Simulation summary

r2SCAN on HSE06 geometries gives S on O's site next to Sn on Si's site in α-quartz SiO2 (space group P3221) (charge -1, spin 1/2, about C1 symmetry) a sum of O atomic spin populations of 0.31 electrons, a sum of S atomic spin populations of 0.28 electrons, a sum of Si atomic spin populations of 0.01 electrons and a sum of Sn atomic spin populations of 0.39 electrons.

PBEsol on HSE06 geometries gives vanadium substituting for titanium in anatase (titanium dioxide) (q = 0, S = 1/2, approximate Cs symmetry) a sum of O atomic spin populations of 0.00 electrons, a sum of Ti atomic spin populations of 0.20 electrons and a sum of V atomic spin populations of 0.79 electrons.